First-principles data

With DFT-r2SCAN, we obtain for Sn diffusion via vacancies in zirconium (Zr) (P6₃/mmc) (on Zr's site, paired with a vacancy of Zr) a local magnetic moment on Sn in the most stable configuration of 0 Bohr magnetons, a relaxation volume Ω_rel of the lowest-energy state of -13.8 Å^3 and a minimum Sn-Zr distance in the ground state of 3.11 Å.